Within r²SCAN on r²SCAN+rVV10 geometries, a C atom (in a molecule with no bond to the surface; bonded to 2 H and 2 C; C-C 1.52 Å) of intact adsorbed butanal on α-cristobalite SiO2(101) with 4.9 single silanols per nm² (coverage 0.61 per nm²) (remark: at best metastable, as a reacted form is lower) is found to have a Bader charge on C in the ground state of 0.03 e, a Q$_{Bader}$ of C (final state, incl. core-hole charge) of -1.08 e and a ΔN$_{Bader}$ of the adsorbate (core-hole state minus ground state, overestimates charge transfer) of 0.06.